DFT results

| crystal | system | functional | remark | lower limit of log10 of the uptake rate on NH-covered TaN over that on SiOCH (150 °C) | upper limit of log10 of the uptake rate on NH-covered TaN over that on SiOCH (150 °C) |
|---|---|---|---|---|---|
| θ-TaN(0001), with a full layer of NH in the places of the next N versus methylated amorphous SiO2 (a model of SiOCH), with 2.8 Si-CH3 and 1.4 OH per nm² | initial uptake of bis(ethylcyclopentadienyl)ruthenium with no inhibitor, precursor gas at 10 Pa | transition-state theory on rev-vdW-DF2//r²SCAN+rVV10 (no better than guessing on published processes) | this method missed its lab check on sticking probabilities; first steps on ideal surfaces, not a film's selectivity; one patch of a glass that a learned potential made; the limits are for a further step that takes 1 s or no time; the slab may have a lower form; this approach missed its lab check on selectivity; uptake on SiOCH may be too high | -13.8 | -10.9 |